DFT results

compound	space group	case	functional	remark	ΔE_f [eV]
HfZrCN	P4/mmm	neutral N vacancy, 32-atom cell, from the pure elements	PET-MAD-S 1.6 (machine-learned potential)	-	3.92
ordered WSe1.25Te0.75	P1	neutral selenium-on-tungsten antisite (site 3 of 4), 24-atom cell, from the pure elements	LDA	doubtful: it includes the strain energy of another functional's geometry	2.76
zinc-blende SiGe	F-43m	neutral Ge interstitial, 54-atom cell, Ge-rich	MACE-MPA-0 (machine-learned potential)	-	2.58
C2SiTa	P63mc	neutral silicon-on-tantalum antisite, 32-atom cell, from the pure elements	revPBE	doubtful: it includes the strain energy of another functional's geometry	-0.09
Ba4Mg2In2Si3Ge	Fmm2	neutral Mg interstitial, 24-atom cell, from the pure elements	r²SCAN	-	0.46
ordered Ge2.5Si0.5N4	F-43m	neutral nitrogen vacancy (next to 3 Ge and 1 Si), 28-atom cell, from the pure elements	PBEsol	-	3.45
CaMnSi	P4/nmm	neutral manganese-on-silicon antisite, 24-atom cell, from the pure elements	PBEsol	doubtful	2.32
AlIn2P3	P3m1	neutral phosphorus vacancy (next to 3 Al and 1 In), 24-atom cell, from the pure elements	SevenNet-0 (machine-learned potential)	-	2.88
cuprite cuprous oxide	-	neutral oxygen vacancy, 24-atom cell, O-rich	vdW-DF-cx	doubtful: it includes the strain energy of another functional's geometry	1.96
ordered Sn0.25Ge0.75S	Pm	neutral sulfur vacancy (site 1 of 4), 32-atom cell, from the pure elements	rev-vdW-DF2	-	2.14
C15 Al2Ca	-	neutral interstitial carbon atom, 24-atom cell, Al-rich	PBE	-	1.57
InGa3Se4	P3m1	neutral Ga vacancy (site 2 of 3), 32-atom cell, from the pure elements	PBE+D3	doubtful: it includes the strain energy of another functional's geometry	2.31
yttrium oxide	R-3c	neutral interstitial hydrogen atom, 30-atom cell, Y-rich	LDA	-	2.10
NiPdSi4Ti2	Pm	neutral palladium-on-silicon antisite (next to 2 Ni, 1 Pd, 3 Si and 4 Ti), 32-atom cell, from the pure elements	PBEsol	-	0.32
CNTi2	R-3m	neutral titanium vacancy (next to 3 C and 3 N), 32-atom cell, from the pure elements	AM05	doubtful: it includes the strain energy of another functional's geometry	6.50
Mg2CdZnO4	P3m1	neutral Zn vacancy, 32-atom cell, from the pure elements	SevenNet-0 (machine-learned potential)	-	5.30
Pt3S2Se4	C2/m	neutral Se vacancy (site 1 of 2), 27-atom cell, from the pure elements	PET-OMAD-S (machine-learned potential)	doubtful: it includes the strain energy of another functional's geometry	1.96
O9Pb3SnTi2	Cmm2	neutral lead vacancy (site 1 of 2), 30-atom cell, from the pure elements	r²SCAN	doubtful: it includes the strain energy of another functional's geometry	4.84
Ge2Si5	Imm2	neutral interstitial copper atom, 28-atom cell, Si-rich	PBEsol	-	1.15
ClLa5Pb3	P63/mcm	neutral chlorine vacancy, 36-atom cell, from the pure elements	MACE-MPA-0 (machine-learned potential)	-	3.97
AsSiTa	P4/nmm	neutral silicon vacancy, 24-atom cell, from the pure elements	PBEsol	-	2.29
Ge6S2SeTe3	P1	neutral germanium-on-sulfur antisite (site 1 of 2), 24-atom cell, from the pure elements	PBE	doubtful: it includes the strain energy of another functional's geometry	1.40
Ruddlesden-Popper rubidium tetrachlorocadmate	-	neutral cadmium vacancy, 35-atom cell, from the pure elements	PET-OMat-S (machine-learned potential)	-	5.12
ordered InP0.75Sb0.25	Amm2	neutral phosphorus-on-antimony antisite, 32-atom cell, from the pure elements	PBEsol+D3	doubtful: it includes the strain energy of another functional's geometry	-0.52
ordered HfGe0.5Si0.5O4	I-4m2	neutral hafnium vacancy (site 1 of 2), 36-atom cell, from the pure elements	LDA	doubtful: it includes the strain energy of another functional's geometry	19.25
ordered Ba0.5Sr0.5AlAs	Pm	neutral barium vacancy, 24-atom cell, from the pure elements	SCAN	doubtful: it includes the strain energy of another functional's geometry	2.58
CuLiNbZr	Pmm2	neutral zirconium-on-lithium antisite (next to 2 Cu, 2 Li, 6 Nb and 1 Zr), 32-atom cell, from the pure elements	r²SCAN	doubtful: it includes the strain energy of another functional's geometry	0.22
B3Ru2	P63/mmc	neutral interstitial hydrogen atom, 40-atom cell, Ru-rich	r2SCAN+rVV10	doubtful: it includes the strain energy of another functional's geometry	1.24
tellurium	C2	neutral monovacancy (site 1 of 2), under -2% of biaxial strain in the (11-20) plane, 24-atom cell, from the pure elements	PBE+D3(BJ)	-	0.82
Br3Cl3Rb2Sn	Fmm2	neutral chlorine self-interstitial, 36-atom cell, from the pure elements	PET-OMat-S (machine-learned potential)	-	1.12
BrFNa2	R-3m	neutral sodium vacancy, 52-atom cell, from the pure elements	PBEsol	-	3.32
AlAs3GaIn	P3m1	neutral indium-on-arsenic antisite (next to 1 Al and 3 In), 24-atom cell, from the pure elements	PET-MAD-S 1.6 (machine-learned potential)	-	2.68